crystal & case & method & remark & adiabatic EA [eV] & anion VDE [eV] \\
\hline
gaseous Ta(NMe2)5 & name: pentakis(dimethylamido)tantalum (PDMAT) & r²SCAN-D4//ωB97X-D3(BJ) & not checked against measurements; the ion is at best metastable & -0.26 & 0.23 \\